DFT results

- helium–cobalt neutral-atom pair in isolation, lowest electronic state found, head-on collision, by centre-of-mass energy: scalar-relativistic PBE0 (remark: not checked against measurements) distance of closest approach r_0 at E = 1000 eV 0.2203 Å, distance of closest approach r_0 at E = 3000 eV 0.1198 Å
- 4H-silicon carbide, substitutional molybdenum on the carbon site, on the 2b site with 4 Si neighbours at a mean 1.88 Å: r²SCAN (remark: the spin is unsure) Mo site-projected magnetic moment inside the PAW augmentation sphere, defect charge +1 0.63 μ_B, Mo site-projected magnetic moment inside the PAW augmentation sphere, defect charge -1 0.07 μ_B
- gas-phase dissociative electron attachment e⁻ + Me2O → OCH3 + CH3⁻, parent molecule: dimethyl ether: PBE0-D3(BJ)//ωB97X-D3(BJ) (remark: not checked against measurements) thermodynamic energy threshold E_thr at 0 K 3.43 eV
- amorphous oxide of In and Zn in the atomic ratio 1:5, O atom (neighbours Zn at 1.95 Å (which has 4 O), Zn at 2.03 Å (4 O), Zn at 2.07 Å (4 O), In at 2.14 Å (4 O); 2.54 Å from the defect) at an O vacancy holding one H (charge +1; as H on metal; the missing O was bonded to 1 In and 4 Zn; nearest metals Zn at 1.8 Å, Zn at 2.2 Å, In at 2.2 Å, Zn at 2.6 Å and Zn at 2.7 Å): LAK ΔSCF on r2SCAN geometries (remark: not checked against measurements; a learned potential made the glass; without the cell's charged background, about 0.2 eV higher per unit of positive charge) O 1s chemical shift in binding energy, referenced to the average of all O sites in the defect-free film 0.19 eV
- cubic Cd3In [Pm-3m], r2SCAN structure: PBEsol + Boltzmann transport with a constant mean free path (remark: the same calculation in r2SCAN missed its lab check; the lattice has imaginary phonons at 295 K in one or more functionals) ordinary R_H (295 K, B → 0) -0.256 ×10⁻¹⁰ m³/C
- bare AlN(10-10) surface, Ru atom (bonded to 5 C, and to 2 N and 2 Al of the surface) of intact adsorbed RuCp2, coverage 1.08 per nm²: r2SCAN ΔSCF on r2SCAN+rVV10 geometries (remark: not checked against measurements; partly dissociated, with a bond stretched by over 18%; less sure for a transition metal in a compound) core-level Ru 3d5/2 binding-energy shift (relative to Ru bonded to 10 C in gaseous RuCp2) 0.37 eV, initial-state part of the Ru 3d5/2 shift (relative to Ru bonded to 10 C in gaseous RuCp2) 2.01 eV, final-state (screening) part of the Ru 3d5/2 shift (relative to Ru bonded to 10 C in gaseous RuCp2) -1.64 eV
- neon–arsenic neutral-atom pair in isolation, lowest electronic state found, relative to the separate atoms: scalar-relativistic Hartree-Fock (remark: not checked against measurements) pair interaction energy at an interatomic distance of 1 Å 52.45 eV, pair interaction energy at an interatomic distance of 1.1 Å 32.85 eV, pair interaction energy at an interatomic distance of 1.2 Å 21.32 eV, pair interaction energy at an interatomic distance of 1.3 Å 14.41 eV, pair interaction energy at an interatomic distance of 1.4 Å 10.17 eV, pair interaction energy at an interatomic distance of 1.5 Å 7.512 eV
- OH-terminated amorphous Al2O3 (7.2 OH nm⁻²), trimethylaluminium adsorbed on a full inhibitor layer of (dimethylamino)trimethylsilane (bound by SiMe3(NMe2) + H* → SiC3H9* + C2H7N; 2.7 per nm²), 1.11 nm² cell: transition-state theory on HSE06-D3(BJ)//r2SCAN+rVV10 (remark: not checked against measurements; one patch of a glass that a learned potential made; the slab has a lower form; with estimated vibrations) Arrhenius activation energy for molecular desorption (250 °C) 0.82 eV, log10 of the rate coefficient for molecular desorption in s⁻¹ at 150 °C 9.8, log10 of the rate coefficient for molecular desorption in s⁻¹ at 250 °C 11.7, log10 of the rate coefficient for molecular desorption in s⁻¹ at 350 °C 12.9
- Al_Si substitution in the Mo(110)/amorphous SiO2/Mo(110) sandwich containing 1.8 extra O per nm², 9.2 Å from the electrode's outer plane at interface 1, in the amorphous SiO2, at a site bonded to 4 O, 8.9×10¹³ per cm²: LAK (remark: one site in one model) charge state q(E_F = E_F,electrode) -1 e, number of electrons transferred from the defect to the electrode (Bader) -0.40, q_B(Al), the net Bader charge 2.61 e
- amorphous Si40C44H60 (SiC:H, [H] = 42 at.%), reaction Si-Si + H2 → Si-H + H-Si of one molecule with one Si-Si bond, at one 2.4 Å bond picked as typical, with the attacked Si bonded to 3 C and 1 Si, and the leaving Si to 1 H, 1 C and 2 Si at angles of 106°, 107° and 115° to the bond: rev-vdW-DF2 on r2SCAN+rVV10 geometries (remark: barely checked against measurements; the glass is a bond-switching model; other bonds change too; probably about 0.2 eV too low, to judge by coupled cluster on molecules; the highest of 2 saddles; a higher saddle may lie on the way) relative TS energy ΔE_TS (w.r.t. the gas-phase reactant and guest-free glass) 2.39 eV, energy barrier relative to the most stable pre-reaction complex at the bond 2.50 eV
- (101) face of alpha-cristobalite SiO2 with 2.4 O-bound trimethylsilyl groups and 2.4 OH groups per square nanometre, intact adsorbed AlCl3, coverage 0.61 per nm²: r2SCAN on r2SCAN+rVV10 geometries (remark: one of several forms of this termination) adsorbate-induced VL shift vs. the surface before adsorption 0.57 eV
- product complex of the gas-phase reaction Si(CH3)3(N(CH3)2) + B(OH)(OSiH3)2 → Si(CH3)3(OB(OSiH3)2) + HN(CH3)2, singlet; second reactant: a molecular model of boron's hydroxyl; surface modeled: silica: ωB97M-V//ωB97X-D3(BJ) (remark: not checked against measurements) enthalpy at 298 K with respect to the infinitely separated reactants -119.5 kJ/mol
- hexagonal Ti2AlC [P63/mmc], O bound to the Ti vacancy, O next to 3 Ti, one Al atom moved from its own site to a site of Ti: r²SCAN O Bader charge -1.25 e, volume of the O atom's Bader basin 13.8 Å^3
- substitutional Br atom in the top layer of Nb(110), Br relaxes off the site: RPBE on rescaled rev-vdW-DF2 geometries (remark: the same calculation in rev-vdW-DF2 missed its lab check on pure metals; metastable, as the impurity lies lower away from the site) energy to replace one niobium atom with bromine, referred to gaseous HBr less half a molecule of H2 and to solid niobium -1.13 eV, segregation energy ΔE_seg referenced to a like site 4.6 Å beneath the surface (negative values favour this site) -3.34 eV
- electron-attachment-induced NH2 loss from gas-phase SnCl(NH2) giving SnCl⁻: CCSD(T)//ωB97X-D3(BJ) (remark: not checked against measurements) thermodynamic energy threshold E_thr at 0 K 1.91 eV
- reaction 13/15 Al3Ta(s) + TaBr5(g) → 14/15 Ta2Al(s) + 5/3 AlBr3(g): rev-vdW-DF2 (remark: this method missed its lab check, putting depositions too far uphill) reaction energy (electronic) -0.63 eV, free energy change of the reaction at 200 °C, 1 bar of each gas -1.28 eV, free energy change of the reaction at 300 °C, 1 bar of each gas -1.40 eV, free energy change of the reaction at 400 °C, 1 bar of each gas -1.52 eV